lone Co adatom on the Sn-alloyed Cu(100) surface, with Sn in 25% of top-layer sites by RPBE (remark: not checked against measurements; the adatom is metastable, as it's lower once it enters or rearranges the surface; the added element's arrangement is assumed) => surface migration energy by the hopping mechanism, easiest direction 0.524 eV, barrier for replacement of a surface-layer atom by the adatom (exchange process) 0.303 eV
a single W adatom on Mo(110) by r2SCAN+rVV10 (remark: this method missed its lab check on barriers) => surface migration energy by the hopping mechanism, easiest direction 0.713 eV
a single Mo adatom on Ru(0001) with Pt in a quarter of its top layer by GGA-PBEsol (remark: not checked against measurements; the added element's arrangement is assumed) => surface migration energy by the hopping mechanism, easiest direction 1.147 eV
isolated Ru adatom on one Ti layer pseudomorphic with Ta(110) by RPBE (remark: not checked against measurements; the added element's arrangement is assumed) => surface migration energy by the hopping mechanism, easiest direction 0.309 eV